First-principles data

At the LAK on r²SCAN geometries level, an O atom (bonded to 2 In and 2 Zn; 2.57 Å from the defect) at an O vacancy with one H 2.1 Å away (charge -1; as H on metal; the missing O was bonded to 1 In and 3 Zn; the metals nearest to the vacant site are Zn at 1.6 Å, Zn at 1.9 Å, In at 2.0 Å, Zn at 2.7 Å and Zn at 3.3 Å) in amorphous In-Ga-Zn oxide (In:Ga:Zn = 3:1:1) (remark: such values missed their lab check; a learned potential made the glass; it may ionize in a larger cell; metals trap two of the electrons, and in HSE06 such forms are almost never as stable as charge +1) shows a quadrupole coupling C_Q of ¹⁷O of 4.70 MHz.